Within LDA, polar orthorhombic (Pca21) ZrO2 with Mg on 3.12% of the cation sites and W on 3.12% of the cation sites (stress-free, one quasi-random Zr30MgWO64 cell, single domain, axis 1 the long one and 3 along the polarization as counted from fluorite) (remark: not checked against measurements) is found to have an elastic stiffness constant C44 of 83 GPa, an elastic stiffness constant C55 of 89 GPa and an elastic stiffness constant C66 of 124 GPa. Within LC-ωPBE-D3(BJ)/SMD//B3LYP-D4, the cleavage of the Ge–H bond in the germanium cluster model GeH(GeH₃)₂–H by HF in aqueous solution (1 further explicit water, etchant at 1 mol/L, direct path with no adduct) (remark: this method missed its lab check; the change with temperature is unreliable; ωB97M-V's barriers for Ge and SiGe are far above those from measured etch rates) is found to have a log10 of the pseudo-first-order Eyring rate constant per bond in s⁻¹ at 80 °C and 1 mol/L etchant of -12.9. Within RPBE on r2SCAN geometries, Fe substituting for Pt at the unstable stacking fault for 1/6[112̄] slip on (111) in Pt (space group Fm3̄m, No. 225) (remark: not checked against measurements) is found to have an E_seg at the site nearest the fault plane, negative for binding of 0.028 eV and a ΔE_seg (most favorable site near the fault, negative = segregation favored) of -0.027 eV. Within a collision-limit estimate on PBE0-D3(BJ), the gas-phase reaction [Sc(OH)3]2 → 2 Sc(OH)3 (remark: not checked against measurements) is found to have a log10 k_∞ (s⁻¹), upper bound, 200 °C of -9.8, a log10 k_∞ (s⁻¹), upper bound, 300 °C of -4.8 and a log10 k_∞ (s⁻¹), upper bound, 400 °C of -1.3. Within GGA-PBEsol, Cu₂ScSi₂ (space group I4/mmm, No. 139) (remark: not checked against measurements) is found to have a square of the intraband plasma energy along the a axis of 21.3 eV² and a cc component of the squared intraband plasma frequency, (ħω_p,cc)² of 16.8 eV². Within optB88-vdW//rev-vdW-DF2, CCO* dissociation to C2* + O* on O/Rh(111) with an initial coverage of 7.9 O atoms/nm² (supercell area of 1.01 nm²) (remark: the same calculation in rev-vdW-DF2 missed its lab check on clean surfaces' barriers; the layer rearranges into a higher form than its reference, and a lower one may exist; the search may have missed a lower arrangement of the layer) is found to have an E_TS − E_IS, with the adsorbed reactant as initial state of 3.66 eV, a transition-state energy relative to the separately adsorbed products of 0.78 eV and a coverage-induced shift of the transition-state energy from its clean-surface value, both relative to the gas phase of 2.00 eV. Within r2SCAN+rVV10, a wurtzite AlN(0001) capacitor with short-circuited Cu(110) electrodes (8 cation planes thick, fcc Cu strained to fit the film, abrupt single-domain model, at the interface that the polarization points away from) (remark: not checked against measurements) is found to have an interfacial separation (outermost film cations to first electrode plane) of 2.33 Å, a buckling of the first electrode layer of 0.25 Å, a Bader charge summed over the near half of the electrode, per interface area of 3.19 e/nm², an average net charge on the film's outermost nitrogen atoms from Bader analysis of -2.13 e and a height of the film's outermost N atom relative to its last cation plane of 0.62 Å. Within r2SCAN ΔSCF, an O atom (neighbours Ga at 1.92 Å (which has 5 O), Zn at 1.98 Å (5 O), Zn at 1.98 Å (4 O), Ga at 2.14 Å (4 O); 2.7 Å from the defect) at an O vacancy (charge 0; the missing O was bonded to 1 In, 1 Ga and 2 Zn; nearest metals Ga at 1.7 Å, In at 1.9 Å, Zn at 2.0 Å, Zn at 2.6 Å and Ga at 2.8 Å) in a-In–Ga–Zn–O with cation ratio In:Ga:Zn = 2:1:3 (remark: not checked against measurements; a learned potential made the glass; it may ionize in a larger cell) is found to have an oxygen 1s core-level binding energy minus its mean value in the film without defects of -0.15 eV. Within r2SCAN+rVV10, a freestanding (0001)-oriented film of wurtzite AlN (P63mc, 2 cation layers thick) (bare, faces named by its polarization as cut) (remark: not checked against measurements; the film left that phase as it relaxed, and what it became depends on the search) is found to have an avg. N bond length (N CN = 4, negative polar face) of 1.88 Å and an average Bader charge of N bonded to 4 cations at the negative polar face of -2.41 e. the gas-phase reaction Ti(OEt)4 + SiH4 → TiH(OEt)3 + SiH3(OEt) was studied in CCSD(T)//PBE0-D3(BJ) (remark: not checked against measurements), where its reaction enthalpy at 298 K equals 65.3 kJ/mol. The reaction [C4H7O]* + Ru(tmm)(CO)3 → [C4H7O]Ru(tmm)(CO)2* + CO (Ru(tmm)(CO)3 = tricarbonyl(trimethylenemethane)ruthenium) at a full inhibitor layer of butanal (bound by butanal → C4H7O* + ½ H2; 3.8 per nm²), less one molecule per cell, on pristine Ru(0001) (surface cell area 1.57 nm²) was studied in r2SCAN+rVV10 (remark: not checked against measurements; the separated products may be too high), where its E(separated products) − E(separated reactants) equals -0.32 eV. Within scalar-relativistic LDA, an isolated pair of neutral Ca and Cd atoms (lowest electronic state found, relative to the separate atoms) (remark: not checked against measurements) is found to have an energy relative to the separated atoms at R = 3.25 Å of -0.254 eV.